Task: estimate the r²SCAN with HSE06 band edges result for La on Ca's site in CaMg3(CO3)4 [R32] (remark: further charges may be stable).
Answer: PL FWHM (300 K, hole capture, initial charge -1) 1.01 eV

Q: What does r²SCAN with HSE06 band edges give for Ta on Zn's site in zinc-blende ZnSe [F-43m] (remark: further charges may be stable)?
A: The emission bandwidth at 300 K for electron capture by a center of charge +2 is 0.30 eV.

Task: estimate the r²SCAN with HSE06 band edges result for Ca on Ba's site in BaCaO2 [Pnma].
Answer: emission bandwidth at 300 K for electron capture by a center of charge +1 0.60 eV

Task: estimate the r²SCAN with HSE06 band edges result for a Li vacancy (VLi) in tetragonal NaLi$_{3}$SiO$_{4}$ [I4$_{1}$/a, #88] (Wyck. 16f, x/a = 0.0, y/b = 0.39, z/c = 0.32) (remark: further charges may be stable).
Answer: emission bandwidth at 300 K for electron capture by a center of charge 0 0.79 eV

Task: estimate the r²SCAN with HSE06 band edges result for a Se vacancy (VSe) in tetragonal LaCuOSe [P4/nmm, #129] (remark: further charges may be stable).
Answer: PL FWHM (300 K, hole capture, initial charge -2) 0.35 eV

Task: estimate the r²SCAN with HSE06 band edges result for Sr vacancy in Ba3SrO4 [Cmmm] (remark: further charges may be stable).
Answer: emission bandwidth at 300 K for electron capture by a center of charge -1 0.52 eV

Task: estimate the DD-RSH-CAM result for a N dopant on an O site (NO) in rhombohedral ZnInGaO$_{4}$ [R3m, #160] (position 3a, x/a = 0, y/b = 0, z/c = 0.1).
Answer: PL FWHM (300 K, hole capture, initial charge -1) 0.66 eV

Q: What does r²SCAN+rVV10 with HSE06 band edges give for Te on Br's site in KInBr3 [P-3] (site 6g at 0.09 0.39 0.12)?
A: The emission bandwidth at 300 K for electron capture by a center of charge 0 is 0.44 eV.

Task: estimate the r²SCAN with HSE06 band edges result for a Zn vacancy (VZn) in tetragonal MgHgZn$_{2}$S$_{4}$ [I$\bar{4}$2m, #121] (remark: further charges may be stable).
Answer: emission bandwidth at 300 K for electron capture by a center of charge -1 0.41 eV

Q: What does r²SCAN with HSE06 band edges give for a La dopant on a Sr site (LaSr) in monoclinic SrYF$_{5}$ [C2/c, #15]?
A: The PL FWHM (300 K, hole capture, initial charge 0) is 0.78 eV.

Task: estimate the r²SCAN with HSE06 band edges result for a Mg dopant on an Y site (MgY) in monoclinic YOF [P2$_{1}$/c, #14].
Answer: emission bandwidth at 300 K for electron capture by a center of charge 0 0.65 eV

Task: estimate the r²SCAN+rVV10 with HSE06 band edges result for a Mg dopant on a Ho site (MgHo) in orthorhombic CsHoZnTe$_{3}$ [Cmcm, #63] (remark: further charges may be stable).
Answer: emission bandwidth at 300 K for electron capture by a center of charge 0 0.48 eV

Q: What does r²SCAN with HSE06 band edges give for N on O's site in Li4InAsO6 [C2] (site 4c at 0.22 0.3 0.73)?
A: The emission bandwidth at 300 K for electron capture by a center of charge 0 is 0.76 eV.

Task: estimate the r²SCAN with HSE06 band edges result for a Ti antisite on the Mg site (TiMg) in tetragonal Cu$_{2}$MgTiS$_{4}$ [I$\bar{4}$2m, #121].
Answer: emission bandwidth at 300 K for electron capture by a center of charge +2 0.20 eV

Task: estimate the r²SCAN with HSE06 band edges result for a Mg vacancy (VMg) in akimotoite (MgSiO$_{3}$) [R$\bar{3}$, #148].
Answer: emission bandwidth at 300 K for electron capture by a center of charge -1 0.88 eV

Q: What does r²SCAN with HSE06 band edges give for a Cl dopant on an O site (ClO) in epsilon-Bi$_{2}$O$_{3}$ [Pccn, #56] (on the 8e position, fractional coordinates 0.13, 0.06, 0.83)?
A: The PL FWHM (300 K, hole capture, initial charge 0) is 0.52 eV.

Task: estimate the r²SCAN with HSE06 band edges result for a F dopant on a S site (FS) in orthorhombic KNaS [Pnma, #62].
Answer: PL FWHM (300 K, hole capture, initial charge 0) 0.50 eV

Q: What does r²SCAN+rVV10 with HSE06 band edges give for an In dopant on a Zn site (InZn) in tetragonal ZnBr$_{2}$ [I4$_{1}$/acd, #142]?
A: The PL FWHM (300 K, hole capture, initial charge 0) is 0.50 eV.

Task: estimate the r²SCAN with HSE06 band edges result for a F dopant on an O site (FO) in orthorhombic TiSn$_{3}$O$_{8}$ [Immm, #71] (Wyck. pos. 8m, x/a = 0.24, y/b = 0, z/c = 0.19) (remark: further charges may be stable).
Answer: PL FWHM (300 K, hole capture, initial charge 0) 0.61 eV

Task: estimate the r²SCAN with HSE06 band edges result for an In vacancy (VIn) in CuAu-ordered InGaP$_{2}$ [P$\bar{4}$m2, #115].
Answer: emission bandwidth at 300 K for electron capture by a center of charge -1 0.25 eV

Q: What does r²SCAN with HSE06 band edges give for H in an interstitial position (H$_{\mathrm{i}}$) in orthorhombic Cu$_{3}$P$_{4}$S$_{3}$Br$_{3}$ [Pnma, #62]?
A: The PL FWHM (300 K, hole capture, initial charge -1) is 0.32 eV.

Task: estimate the r²SCAN+rVV10 with HSE06 band edges result for Mg vacancy in MgCdTe2 [Pmn21] (remark: further charges may be stable).
Answer: emission bandwidth at 300 K for electron capture by a center of charge -1 0.33 eV

Q: What does HSE give for a Sc interstitial (Sc$_{\mathrm{i}}$) in cubic Sc$_{2}$O$_{3}$?
A: The PL FWHM (300 K, hole capture, initial charge +2) is 0.64 eV.

Q: What does r²SCAN with HSE06 band edges give for an O vacancy (VO) in tetragonal BaMgO$_{2}$ [P4/nmm, #129] (position 2a, x/a = 0.75, y/b = 0.25, z/c = 0) (remark: further charges may be stable)?
A: The PL FWHM (300 K, hole capture, initial charge +1) is 0.65 eV.

Task: estimate the r²SCAN with HSE06 band edges result for a Ca dopant on a Dy site (CaDy) in monoclinic Dy$_{2}$O$_{3}$ [C2/m, #12] (4i position, fractional coordinates 0.47, 0, 0.19).
Answer: emission bandwidth at 300 K for electron capture by a center of charge 0 0.59 eV

Task: estimate the r²SCAN with HSE06 band edges result for Mg on In's site in Mg2InPN4 [Pmn21] (remark: further charges may be stable).
Answer: emission bandwidth at 300 K for electron capture by a center of charge 0 0.51 eV

Q: What does r²SCAN with HSE06 band edges give for Ti in an interstitial position (Ti$_{\mathrm{i}}$) in wurtzite GaN (remark: further charges may be stable)?
A: The PL FWHM (300 K, hole capture, initial charge +2) is 0.54 eV.

Task: estimate the r²SCAN+rVV10 with HSE06 band edges result for Br_Se in BiAl2Se4 [P4/nnc].
Answer: PL FWHM (300 K, hole capture, initial charge 0) 0.47 eV

Task: estimate the HSE result for a W dopant on a Li site (WLi) in ferroelectric LiTaO$_{3}$ [R3c, #161].
Answer: PL FWHM (300 K, hole capture, initial charge +4) 0.76 eV

Q: What does r²SCAN with HSE06 band edges give for an Al dopant on a Ge site (AlGe) in hexagonal BaGeSi$_{3}$O$_{9}$ [P$\bar{6}$c2, #188] (remark: further charges may be stable)?
A: The emission bandwidth at 300 K for electron capture by a center of charge 0 is 0.80 eV.

Task: estimate the r²SCAN with HSE06 band edges result for a Mn dopant on a Si site (MnSi) in monoclinic BaSi$_{7}$N$_{10}$ [Pc, #7] (position 2a, x/a = 0.42, y/b = 0.03, z/c = 0.34) (remark: further charges may be stable).
Answer: emission bandwidth at 300 K for electron capture by a center of charge 0 0.72 eV

Q: What does r²SCAN with HSE06 band edges give for N on O's site in α-cristobalite GeO2 [P41212]?
A: The PL FWHM (300 K, hole capture, initial charge -1) is 0.69 eV.